First-principles data

r²SCAN+D3(BJ) run on Hf2TaS3Se3 (R3, #146), two-dimensional crystal, 2-layer stack finished: density of states within about 0.2 eV of the Fermi level = 0.418 states/eV per atom
mBEEF run on Ti3GaC (100) surface (P4/mbm, #127), 11.6 Å thin film finished: density of states within about 0.2 eV of the Fermi level = 0.807 states/eV per atom
HSEsol run on Nb8Fe (001) surface (Fmmm, #69), 6.8 Å thin film finished: density of states within about 0.2 eV of the Fermi level = 0.773 states/eV per atom, spin polarisation near the Fermi level = 2.42 %, largest spin moment on one atom = 2.946 μB
HISS run on Au4Cu4In (100) surface (I4/m, #87), 8.0 Å thin film (remark: doubtful) finished: density of states within about 0.2 eV of the Fermi level = 0.233 states/eV per atom
DFT-PBEsol run on Ba3Ca, (110) film, about 14 Å thick, with Sr for the outermost Ba finished: density of states within about 0.2 eV of the Fermi level = 1.304 states/eV per atom
DFT-PBEsol run on AuBi, (001) film, about 12 Å thick, with Cu for the outermost Au finished: density of states within about 0.2 eV of the Fermi level = 0.405 states/eV per atom
optB88-vdW run on Pd4Cu3In2 (010) surface (C2/m, #12), 4.0 Å thin film finished: density of states within about 0.2 eV of the Fermi level = 0.517 states/eV per atom
DFT-PBEsol run on TaTi2Si3 (P2/m, #10) finished: density of states within about 0.2 eV of the Fermi level = 0.605 states/eV per atom, shear modulus (Hill average) = 61.36 GPa, Young's modulus (Hill average) = 162.4 GPa, Poisson's ratio (Hill average) = 0.324, longitudinal speed of sound in a polycrystal = 5.872 km/s, transverse speed of sound in a polycrystal = 2.999 km/s
DFT-HSE06 run on L21 MgNi2Sb (110) surface, 6.5 Å thin film finished: density of states within about 0.2 eV of the Fermi level = 0.505 states/eV per atom
HISS run on Ti2V2C3 (010) surface (C2/m, #12), 4.5 Å thin film finished: density of states within about 0.2 eV of the Fermi level = 0.390 states/eV per atom
SG4 run on Ru5Ir4 (I4/mmm, #139) finished: density of states within about 0.2 eV of the Fermi level = 0.917 states/eV per atom
DFT-PBEsol run on Co2Pd2Ni (11-20) surface (R3m, #160), 6.5 Å thin film finished: density of states within about 0.2 eV of the Fermi level = 1.303 states/eV per atom, spin polarisation near the Fermi level = -67.27 %, largest spin moment on one atom = 1.995 μB
DFT-PBEsol run on CrPdP (10-10) surface (P-62m, #189), 21.9 Å thin film finished: density of states within about 0.2 eV of the Fermi level = 0.419 states/eV per atom, spin polarisation near the Fermi level = 53.48 %, largest spin moment on one atom = 3.171 μB
DFT-r2SCAN run on HfWO4 (100) surface (Cmmm, #65), 10.2 Å thin film finished: density of states within about 0.2 eV of the Fermi level = 0.466 states/eV per atom
DFT-r2SCAN run on CaLa4N4 (101) surface (I4/m, #87), 8.9 Å thin film finished: density of states within about 0.2 eV of the Fermi level = 0.622 states/eV per atom
DFT (LDA) run on La2NiAl4Ge2 (I4/mmm, #139) finished: density of states within about 0.2 eV of the Fermi level = 0.555 states/eV per atom
r²SCAN+SOC run on HfTiTaPd (110) surface (P4mm, #99), 4.6 Å thin film finished: density of states within about 0.2 eV of the Fermi level = 1.140 states/eV per atom
DFT-PBEsol run on Mn3B2 (P4/mbm, #127) finished: density of states within about 0.2 eV of the Fermi level = 0.806 states/eV per atom, spin polarisation near the Fermi level = 30.50 %, shear modulus (Hill average) = 173.1 GPa, Young's modulus (Hill average) = 433.2 GPa, elastic constant C11 = 505.9 GPa, elastic constant C12 = 169.3 GPa
optB88-vdW run on Ag2Al7 (P-31m, #162) (remark: doubtful) finished: density of states within about 0.2 eV of the Fermi level = 0.309 states/eV per atom
DFT-HSE06 run on La2Pt6Zn, thin (0001)-oriented layer, thickness: approx. 12 Å, indexing: ordered cell finished: density of states within about 0.2 eV of the Fermi level = 0.174 states/eV per atom
r²SCAN+rVV10 run on Mg4MnPd5 (110) surface (P4/mmm, #123), 6.4 Å thin film (remark: not the ground state; doubtful) finished: density of states within about 0.2 eV of the Fermi level = 0.466 states/eV per atom
DFT-r2SCAN run on V4Pd5, thin (001)-oriented layer, ca. 7 Å thick, outermost palladium exchanged for platinum (remark: doubtful: the cell isn't fully relaxed) finished: density of states within about 0.2 eV of the Fermi level = 0.962 states/eV per atom, spin polarisation near the Fermi level = 25.19 %, largest spin moment on one atom = 2.044 μB
DFT-PBEsol run on TaNb2Co9 (0001) surface (R-3m, #166), 18.5 Å thin film finished: density of states within about 0.2 eV of the Fermi level = 0.947 states/eV per atom, spin polarisation near the Fermi level = -22.28 %, largest spin moment on one atom = 1.048 μB
DFT-PBEsol run on CaScHf2N4 (110) surface (Imma, #74), 6.9 Å thin film finished: density of states within about 0.2 eV of the Fermi level = 0.217 states/eV per atom
MS0 run on LaZn3Al (100) surface (I4mm, #107), 8.6 Å thin film finished: density of states within about 0.2 eV of the Fermi level = 0.540 states/eV per atom
r²SCAN+rVV10 run on Nb8Rh (I4/mmm), (110) surface, 6.8 Å film finished: density of states within about 0.2 eV of the Fermi level = 1.101 states/eV per atom
DFT-r2SCAN run on Hf6AuAs2 (10-10) surface (P-62m, #189), 6.4 Å thin film finished: density of states within about 0.2 eV of the Fermi level = 0.939 states/eV per atom
DFT-r2SCAN run on L10 VRh (110) surface, 9.5 Å thin film finished: density of states within about 0.2 eV of the Fermi level = 1.055 states/eV per atom
DFT-HSE06 run on GdPdSb (10-10) surface (P6_3mc, #186), 3.9 Å thin film finished: density of states within about 0.2 eV of the Fermi level = 0.270 states/eV per atom, spin polarisation near the Fermi level = 41.44 %, largest spin moment on one atom = 7.173 μB
DFT-HSE06 run on BaPt2Zn4 (100) surface (P4_2/mnm, #136), 7.9 Å thin film finished: density of states within about 0.2 eV of the Fermi level = 0.307 states/eV per atom
DFT-r2SCAN run on Ba2Zn, thin (110)-oriented layer, ca. 12 Å thick, outermost barium exchanged for hafnium finished: density of states within about 0.2 eV of the Fermi level = 0.951 states/eV per atom
DFT-PBEsol run on Nb4V2Mo3 (11-20) surface (P-3m1, #164), 9.0 Å thin film (remark: doubtful) finished: density of states within about 0.2 eV of the Fermi level = 1.097 states/eV per atom